Computed values

We ran ωB97X-D3(BJ) on gaseous Y(EtCp)2⁻ (singlet, anion of: bis(ethylcyclopentadienyl)yttrium) and found that its Hirshfeld charge on the Y atom is -0.05 e, its least positive Hirshfeld charge on one ethylcyclopentadienyl ligand is -0.48 e and its most positive Hirshfeld charge on one ethylcyclopentadienyl ligand is -0.47 e. When gaseous YI2(OH)⁺ (doublet, rearranged, cation of: hydroxodiiodoyttrium) is calculated with ωB97X-D3(BJ), the Hirshfeld charge on the Y atom is 1.02 e, the Hirshfeld charge on each I atom is 0.09 e, the Hirshfeld spin population on the Y atom is 0.01 and the Hirshfeld spin population on each I atom is 0.49. We ran ωB97X-D3(BJ) on gaseous YBr3⁻ (doublet, anion of: yttrium tribromide) and found that its Hirshfeld charge on the Y atom is 0.17 e, its Hirshfeld charge on each Br atom is -0.39 e, its Hirshfeld spin population on the Y atom is 0.92 and its Hirshfeld spin population on each Br atom is 0.03. We ran ωB97X-D3(BJ) on gaseous Y(OMe)2⁺ (singlet, cation of: dimethoxoyttrium) and found that its Hirshfeld charge on the Y atom is 1.38 e and its Hirshfeld charge on each methoxo ligand is -0.19 e. We ran ωB97X-D3(BJ) on gaseous Y(iPr-fmd) (name: (N,N'-diisopropylformamidinato)yttrium) and found that its Hirshfeld charge on the Y atom is 0.15 e and its Hirshfeld charge on the N,N'-diisopropylformamidinato ligand is -0.15 e. When gaseous YCl3(C2H4)⁻ (doublet, anion of: trichloro(ethylene)yttrium) is calculated with ωB97X-D3(BJ), the Hirshfeld charge on the Y atom is 0.50 e, the least positive Hirshfeld charge on one Cl atom is -0.41 e, the most positive Hirshfeld charge on one Cl atom is -0.39 e, the Hirshfeld charge on the ethylene ligand is -0.31 e, the Hirshfeld spin population on the Y atom is 0.24 and the lowest Hirshfeld spin population on one Cl atom is 0.01. We ran ωB97X-D3(BJ) on gaseous Y(OH)2⁻ (singlet, anion of: dihydroxoyttrium) and found that its Hirshfeld charge on the Y atom is -0.26 e and its Hirshfeld charge on each hydroxo ligand is -0.37 e. We ran ωB97X-D3(BJ) on gaseous YCl3(NCMe)⁺ (doublet, cation of: (acetonitrile)trichloroyttrium) and found that its Hirshfeld charge on the Y atom is 0.89 e, its least positive Hirshfeld charge on one Cl atom is -0.22 e, its most positive Hirshfeld charge on one Cl atom is -0.01 e, its Hirshfeld charge on the acetonitrile ligand is 0.36 e, its Hirshfeld spin population on the Y atom is 0.01 and its lowest Hirshfeld spin population on one Cl atom is 0.00. When gaseous YCl2(NCO)⁺ (doublet, cation of: dichloro(isocyanato)yttrium) is calculated with ωB97X-D3(BJ), the Hirshfeld charge on the Y atom is 1.15 e, the least positive Hirshfeld charge on one Cl atom is -0.18 e, the most positive Hirshfeld charge on one Cl atom is -0.06 e, the Hirshfeld charge on the isocyanato ligand is 0.10 e, the Hirshfeld spin population on the Y atom is 0.00 and the lowest Hirshfeld spin population on one Cl atom is 0.00. We ran ωB97X-D3(BJ) on gaseous YF3 (name: yttrium trifluoride) and found that its Hirshfeld charge on the Y atom is 1.14 e and its Hirshfeld charge on each F atom is -0.38 e. We ran ωB97X-D3(BJ) on gaseous Y(iPr-fmd)2⁺ (singlet, cation of: bis(N,N'-diisopropylformamidinato)yttrium) and found that its Hirshfeld charge on the Y atom is 0.94 e and its Hirshfeld charge on each N,N'-diisopropylformamidinato ligand is 0.03 e. We ran ωB97X-D3(BJ) on gaseous Y(EtCp)⁺ (doublet, rearranged, cation of: (ethylcyclopentadienyl)yttrium) and found that its Hirshfeld charge on the Y atom is 0.77 e and its Hirshfeld spin population on the Y atom is 0.84. We ran ωB97X-D3(BJ) on gaseous YMe2⁺ (singlet, cation of: dimethylyttrium) and found that its Hirshfeld charge on the Y atom is 1.33 e and its Hirshfeld charge on each methyl ligand is -0.17 e. We ran ωB97X-D3(BJ) on gaseous Y(iPr-fmd)2 (name: bis(N,N'-diisopropylformamidinato)yttrium) and found that its Hirshfeld charge on the Y atom is 0.39 e, its Hirshfeld charge on each N,N'-diisopropylformamidinato ligand is -0.19 e, its Hirshfeld spin population on the Y atom is 0.89 and its Hirshfeld spin population on each N,N'-diisopropylformamidinato ligand is 0.05. When gaseous Y(SH)2⁺ (singlet, cation of: bis(sulfanyl)yttrium) is calculated with ωB97X-D3(BJ), the Hirshfeld charge on the Y atom is 1.19 e and the Hirshfeld charge on each sulfanyl ligand is -0.09 e. When gaseous YCp⁺ (doublet, cation of: (cyclopentadienyl)yttrium) is calculated with ωB97X-D3(BJ), the Hirshfeld charge on the Y atom is 0.94 e, the Hirshfeld charge on the cyclopentadienyl ligand is 0.05 e, the Hirshfeld spin population on the Y atom is 0.89 and the Hirshfeld spin population on the cyclopentadienyl ligand is 0.11. We ran ωB97X-D3(BJ) on gaseous YF3⁻ (doublet, anion of: yttrium trifluoride) and found that its Hirshfeld charge on the Y atom is 0.25 e, its Hirshfeld charge on each F atom is -0.42 e, its Hirshfeld spin population on the Y atom is 0.97 and its Hirshfeld spin population on each F atom is 0.01. We ran ωB97X-D3(BJ) on gaseous YEtCl2⁺ (doublet, cation of: dichloro(ethyl)yttrium) and found that its Hirshfeld charge on the Y atom is 0.99 e, its Hirshfeld charge on the ethyl ligand is 0.41 e, its Hirshfeld charge on each Cl atom is -0.20 e, its Hirshfeld spin population on the Y atom is 0.14, its Hirshfeld spin population on the ethyl ligand is 0.85 and its Hirshfeld spin population on each Cl atom is 0.01. When gaseous YCp3⁻ (doublet, anion of: tris(cyclopentadienyl)yttrium) is calculated with ωB97X-D3(BJ) (remark: more diffuse functions might bind the anion more), the Hirshfeld charge on the Y atom is 0.38 e, the Hirshfeld charge on each cyclopentadienyl ligand is -0.46 e, the Hirshfeld spin population on the Y atom is 0.58 and the Hirshfeld spin population on each cyclopentadienyl ligand is 0.14.